Simulation summary

Within ωB97M(2)//PBE0-D3(BJ), the gas-phase reaction Li(OiPr) → Li(OH) + propene (remark: not checked against measurements) is found to have a ΔH_298K for the reaction of 64.5 kJ/mol. the gas-phase reaction Br2 → 2 Br was studied in rev-vdW-DF2//PBE0-D3(BJ) (remark: not checked against measurements), where its ΔH_298K of reaction equals 208.9 kJ/mol. Within PBE0-D3(BJ)//ωB97X-D3(BJ), the gas-phase oxidative addition RhCl(CO)2 + CH3OH → RhH(CH3O)Cl(CO)2 (remark: the same calculation in ωB97M-V missed its lab check on transition metals' reaction enthalpies) is found to have a 298 K reaction enthalpy of 38.7 kJ/mol. the gas-phase reaction PMe3 + H2O → PMe2(OH) + CH4 was studied in PBE0-D3(BJ) (remark: not checked against measurements), where its ΔH_298K for the reaction equals -34.9 kJ/mol and its reaction entropy at 298 K and 1 bar equals 2 J/(mol K). Within PW6B95-D3(BJ)//ωB97X-D3(BJ), the silylation channel of the gas-phase Ir(CH2CHCH2)(CO)3 + Si2H6 reaction leading to Ir(SiH3)(CO)3 + SiH3CH2CHCH2 (remark: not checked against measurements) is found to have a 298 K reaction enthalpy of -27.4 kJ/mol. Within RPBE//PBE0-D3(BJ), the gas-phase reaction MoCp(CO)2(NO) → MoCp(CO)(NO) + CO (remark: the same calculation in ωB97M-V missed its lab check; a ground state's spin is unsure) is found to have a ΔH_298K of reaction of 203.6 kJ/mol. the gas-phase reaction Ge2H6 → GeH2 + GeH4 was studied in ωB97M(2)//PBE0-D3(BJ) (remark: not checked against measurements), where its ΔH_298K for the reaction equals 180.3 kJ/mol. the homogeneous gas reaction MoF6 + SiH3 → MoF5 + SiH3F (abstraction route) was studied in r²SCAN-D4//ωB97X-D3(BJ) (remark: the same calculation in ωB97M-V missed its lab check on transition metals' reaction enthalpies), where its 298 K reaction enthalpy equals -197.7 kJ/mol. Within ωB97M(2)//PBE0-D3(BJ), the gas-phase reaction Al(C2H5)Cl2 → AlCl2 + C2H5 (remark: not checked against measurements) is found to have a ΔH_298K of reaction of 330.8 kJ/mol. Within ωB97M-V//ωB97X-D3(BJ), the gas-phase silylation NbF5 + SiH4 → Nb(SiH3)F4 + HF (remark: not checked against measurements) is found to have a 298 K reaction enthalpy of 158.1 kJ/mol, a ΔG_r at 1 bar and 100 °C of 149.0 kJ/mol, a ΔG_r at 1 bar and 200 °C of 146.5 kJ/mol, a ΔG_r at 1 bar and 300 °C of 143.8 kJ/mol and a ΔG_r at 1 bar and 400 °C of 141.1 kJ/mol. Within ωB97M-V//PBE0-D3(BJ), the gas-phase reaction YMe3 + NH3 → YMe2(NH2) + CH4 (remark: not checked against measurements) is found to have a ΔH_298K for the reaction of -125.9 kJ/mol, a Δ_rG (298 K, 1 bar) of -125 kJ/mol, a Δ_rG (500 K, 1 bar) of -124 kJ/mol and a Δ_rG (700 K, 1 bar) of -124 kJ/mol. Within rev-vdW-DF2//PBE0-D3(BJ), the gas-phase reaction CH3NCO → CH3N + CO (remark: not checked against measurements) is found to have a ΔH_298K of reaction of 350.5 kJ/mol.